vdW-DF2 gives HNEt2 adsorbed on bare Co(0001) (coverage 1.19 per nm², intact) a shortest bond from adsorbate N to surface Co of 2.28 Å.